{"compound": "bare (111) slab of bixbyite-phase In2O3", "system": "N atom (bonded to 2 C and Hf; one of 2 alike) of intact adsorbed Hf(NMe2)4, adsorption density 0.56 nm⁻²", "method": "HSE06 ΔSCF on r2SCAN+rVV10 geometries", "remark": "its lab check passed, but had no case like this", "BE(N 1s) relative to E_vac of the surface prior to adsorption (single-line experimental calibration) [eV]": 402.90}
{"compound": "nitrided SiO2 on 4H-SiC(11-20)", "system": "N atom (bonded to 1 H at 1.03 Å and 3 Si at 1.83 to 1.90 Å; bonded to the added H; 0.8 Å into the 4H-SiC from the interface) at interstitial H (charge +1; at the interface) in a stack", "method": "HSE06 ΔSCF", "remark": "atoms' shifts narrowly missed their lab check; one small model of the interface", "N 1s XPS peak position in binding energy (4H-SiC VBM at zero, calibrated to one measured peak) [eV]": 398.94}
{"compound": "clean (010)-oriented NiSi surface (Pnma convention, b shorter than a and c)", "system": "N atom (bonded to 2 C and Ta, and to Si of the surface) of intact adsorbed Ta(NtBu)(NEt2)3, adsorption density 0.44 nm⁻²", "method": "r2SCAN ΔSCF on r2SCAN+rVV10 geometries", "remark": "its lab check passed, but had no case like this; the thin slab distorts; the surface is metastable, as it has a lower form", "N 1s core-level binding energy relative to E_F (calibrated against one experimental peak) [eV]": 399.25}
{"compound": "bare TiN(100)", "system": "N atom (in C2H6N; bonded to 2 C, and to Ti of the surface) of the adsorbed product of the step SiH(NMe2)3 → SiH(NMe2)2* + NMe2*, coverage 0.86 per nm²", "method": "r2SCAN ΔSCF on r2SCAN+rVV10 geometries", "remark": "its lab check passed, but had no case like this; the program warned about the relaxation's electronic state; the product may have lower forms", "N 1s core-level binding energy relative to E_F (calibrated against one experimental peak) [eV]": 397.81, "E_B(N 1s) − E_B(substrate N 1s) [eV]": 0.59, "N 1s initial-state shift vs. the substrate line [eV]": -0.37, "final-state contribution to the N 1s core-level shift relative to the substrate peak [eV]": 0.96}
{"compound": "Ru(0001)-(2×2) with 0.25 ML of O in hcp sites", "system": "N atom (bonded to H and 2 C, and to Ru of the surface; donating an H bond to O) of intact adsorbed HNEt2, adsorption density 0.99 nm⁻²", "method": "r2SCAN ΔSCF on r2SCAN+rVV10 geometries", "remark": "its lab check passed, but had no case like this", "N 1s core-level binding energy relative to E_F (calibrated against one experimental peak) [eV]": 399.25}
{"compound": "hydroxylated (0001) surface of α-Al2O3 with a bridging OH density of 15.3 nm⁻²", "system": "N atom (bonded to 2 C and Ta; accepting an H bond from O; one of 3 alike) of intact adsorbed Ta(NtBu)(NMe2)3, adsorption density 0.73 nm⁻²", "method": "PBEsol ΔSCF on r2SCAN+rVV10 geometries", "remark": "its lab check passed, but had no case like this", "BE(N 1s) relative to E_vac of the surface prior to adsorption (single-line experimental calibration) [eV]": 402.49}
{"compound": "amorphous HfO2 with 6.7 OH per nm²", "system": "N atom (bonded to 2 C and Mo, and to Hf of the surface) of intact adsorbed Mo(NMe2)4, coverage 0.84 per nm²", "method": "PBEsol ΔSCF on r2SCAN+rVV10 geometries", "remark": "its lab check passed, but had no case like this; one small patch, and a learned potential made the glass; a lower magnetic state wasn't used; at best metastable, as a reacted form is lower", "BE(N 1s) relative to E_vac of the surface prior to adsorption (single-line experimental calibration) [eV]": 402.36}
{"compound": "adsorbate-free W (110) facet", "system": "N atom (bonded to 2 N, and to W of the surface) of intact adsorbed benzotriazole, adsorption density 0.88 nm⁻²", "method": "PBEsol ΔSCF on r2SCAN+rVV10 geometries", "remark": "its lab check passed, but had no case like this", "N 1s core-level binding energy relative to E_F (calibrated against one experimental peak) [eV]": 399.31}
{"compound": "bare Pt(111)", "system": "N atom (in C6H18N3Ti; bonded to 2 C and Ti, and to Pt of the surface; one of 2 alike) of the adsorbed product of the step Ti(NMe2)4 → Ti(NMe2)3* + NMe2*, coverage 0.94 per nm²", "method": "RPBE ΔSCF on r2SCAN+rVV10 geometries", "remark": "its lab check passed, but had no case like this; the program warned about the relaxation's electronic state; the product may have lower forms", "N 1s core-level binding energy relative to E_F (calibrated against one experimental peak) [eV]": 398.46}
{"compound": "β-Si3N4(0001) with 6.0 NH2 and 6.0 NH per nm²", "system": "surface N atom (bonded to 2 H and Si, and to Ti of the adsorbate; donating an H bond to N; level with the adsorbate-free surface's top heavy atom) beside intact adsorbed Ti(OMe)4, coverage 0.67 per nm²", "method": "PBEsol ΔSCF on r2SCAN+rVV10 geometries", "remark": "its lab check passed, but had no case like this", "BE(N 1s) relative to E_vac of the surface prior to adsorption (single-line experimental calibration) [eV]": 402.31, "E_B(N 1s) − E_B(substrate N 1s) [eV]": 1.75}
{"compound": "clean Cu2O(111) slab", "system": "N atom (in C8H21N2Si; bonded to 2 C and Si) of reacted SiH2(NEt2)2 (split into C8H21N2Si (on Cu and O) and H (on Cu)), adsorption density 0.81 nm⁻²", "method": "PBEsol ΔSCF on r2SCAN+rVV10 geometries", "remark": "its lab check passed, but had no case like this; another termination may be more stable; the surface is metastable, as it has a lower form; includes a rearrangement of the slab; other products may be lower", "BE(N 1s) relative to E_vac of the surface prior to adsorption (single-line experimental calibration) [eV]": 404.01}
{"compound": "NH2- and H-passivated Si(100)-2×1 (one of each per dimer, NH2 lining one side of the row and H the other)", "system": "surface N atom (bonded to 2 H and Si, and to Al of the adsorbate; donating an H bond to N; 0.1 Å below the adsorbate-free surface's top heavy atom) beside intact adsorbed AlMe3, adsorption density 0.85 nm⁻²", "method": "PBEsol ΔSCF on r2SCAN+rVV10 geometries", "remark": "its lab check passed, but had no case like this", "BE(N 1s) relative to E_vac of the surface prior to adsorption (single-line experimental calibration) [eV]": 403.11}